{"formula": "Na2Sn(OH)6", "sg": "R-3", "xc": "r2SCAN+rVV10", "density ρ [g/cm3]": 3.19, "energy above the convex hull of competing phases [meV per atom]": 9, "E_coh [eV atom⁻¹]": 3.91, "measured": "density = 3.03 g/cm³ (given as specific gravity)"}
{"formula": "Sn2BaLi", "sg": "Cmcm, orthorhombic", "xc": "r²SCAN", "density ρ [g/cm3]": 5.38, "energy above the convex hull of competing phases [meV per atom]": 25, "E_coh [eV atom⁻¹]": 3.17, "DOS at the Fermi level [per eV per atom]": 0.41}
{"formula": "CH3O2N", "sg": "P-1, triclinic", "xc": "r2SCAN+D4", "density ρ [g/cm3]": 1.62, "energy above the convex hull of competing phases [meV per atom]": 16}
{"formula": "Ca2Sr2SbBr5", "sg": "Immm, orthorhombic", "xc": "r2SCAN+rVV10", "density ρ [g/cm3]": 3.93, "energy above the convex hull of competing phases [meV per atom]": 24, "E_coh [eV atom⁻¹]": 3.95}
{"formula": "PbSrGeS4", "sg": "Ama2, orthorhombic", "xc": "PBEsol", "density ρ [g/cm3]": 4.78}
{"formula": "Ag2LaLiP2", "sg": "P-3m1, trigonal", "xc": "r²SCAN", "density ρ [g/cm3]": 6.21, "energy above the convex hull of competing phases [meV per atom]": 1, "E_coh [eV atom⁻¹]": 3.81}
{"formula": "Cs4TeS5", "sg": "Cm, monoclinic", "xc": "r2SCAN+rVV10", "density ρ [g/cm3]": 3.93, "energy above the convex hull of competing phases [meV per atom]": 2, "E_coh [eV atom⁻¹]": 3.13}
{"formula": "HgPdCl6", "sg": "R-3", "xc": "r2SCAN+rVV10", "density ρ [g/cm3]": 4.75, "energy above the convex hull of competing phases [meV per atom]": -9, "E_coh [eV atom⁻¹]": 2.28}
{"formula": "SnAuTh", "sg": "P-6m2, hexagonal", "xc": "r²SCAN", "density ρ [g/cm3]": 11.70, "E_coh [eV atom⁻¹]": 4.91, "DOS at the Fermi level [per eV per atom]": 0.519}
{"formula": "Bi3Sr", "sg": "Pm-3m, cubic", "xc": "r²SCAN", "density ρ [g/cm3]": 9.20, "energy above the convex hull of competing phases [meV per atom]": 55, "E_coh [eV atom⁻¹]": 2.64, "DOS at the Fermi level [per eV per atom]": 0.44}
{"formula": "CaAg5P", "sg": "P4/nmm", "xc": "r²SCAN", "density ρ [g/cm3]": 7.75, "E_coh [eV atom⁻¹]": 3.16, "DOS at the Fermi level [per eV per atom]": 0.172}
{"formula": "PdNi2O6", "sg": "P-31m, trigonal", "xc": "r2SCAN+rVV10", "density ρ [g/cm3]": 5.78, "E_coh [eV atom⁻¹]": 4.24}
{"formula": "BiGaNi2Hf2", "sg": "P-4m2, tetragonal", "case": "nonmagnetic calculation", "xc": "r²SCAN", "density ρ [g/cm3]": 11.42, "E_coh [eV atom⁻¹]": 5.03}
{"formula": "lithium sulfate", "sg": "I4/m, tetragonal", "xc": "r2SCAN+rVV10", "density ρ [g/cm3]": 1.85, "energy above the convex hull of competing phases [meV per atom]": 52, "E_coh [eV atom⁻¹]": 4.55, "measured": "Li2SO4 (α, monoclinic, P21/c): density = 2.221 g/cm³ (293 K)"}
{"formula": "PbGe2S3", "sg": "Cmc21, orthorhombic", "xc": "vdW-DF3-opt2", "density ρ [g/cm3]": 5.45}
{"formula": "Li4Al4Si3", "sg": "Immm", "xc": "PBEsol", "density ρ [g/cm3]": 2.11, "DOS at the Fermi level [per eV per atom]": 0.32}
{"formula": "BiSrI", "sg": "P21/m, monoclinic", "xc": "r2SCAN+rVV10", "density ρ [g/cm3]": 6.65, "E_coh [eV atom⁻¹]": 3.35, "DOS at the Fermi level [per eV per atom]": 0.063}
{"formula": "MgCs4I3Br3", "sg": "R3c, rhombohedral", "xc": "r²SCAN", "density ρ [g/cm3]": 3.83, "energy above the convex hull of competing phases [meV per atom]": 38, "E_coh [eV atom⁻¹]": 2.91}
{"formula": "barium pernitride", "sg": "C2/c, monoclinic", "xc": "r²SCAN", "density ρ [g/cm3]": 4.96, "DOS at the Fermi level [per eV per atom]": 0.48}
{"formula": "Nb2BaKO6", "sg": "P4/mmm, tetragonal", "xc": "r²SCAN", "density ρ [g/cm3]": 5.73, "energy above the convex hull of competing phases [meV per atom]": -3, "E_coh [eV atom⁻¹]": 6.26, "DOS at the Fermi level [per eV per atom]": 0.19}
{"formula": "RbAgTe", "sg": "P213", "xc": "vdW-DF-cx", "density ρ [g/cm3]": 5.08}
{"formula": "LaTlSe2", "sg": "Fd-3m, cubic", "xc": "r2SCAN+rVV10", "density ρ [g/cm3]": 6.60, "energy above the convex hull of competing phases [meV per atom]": 10, "E_coh [eV atom⁻¹]": 4.63}
{"formula": "Ti2InSi2N5", "sg": "R-3m, rhombohedral", "xc": "r2SCAN+rVV10", "density ρ [g/cm3]": 4.64, "E_coh [eV atom⁻¹]": 5.94, "DOS at the Fermi level [per eV per atom]": 0.19}
{"formula": "silicon diphosphide", "sg": "P-421m, tetragonal", "xc": "r²SCAN", "density ρ [g/cm3]": 2.37, "energy above the convex hull of competing phases [meV per atom]": 26, "E_coh [eV atom⁻¹]": 3.94}